Simulation summary

DFT (PBEsol) predicts that Ga3AlAg6 (Cm, No. 8) has a formation energy from the elements of 0.0 eV per atom.
LAK gives VMo2Si2 (P4/mbm, No. 127) (-2.4% equibiaxial strain in (001)) a density of states within about 0.2 eV of the Fermi energy of 0.650 states/eV per atom.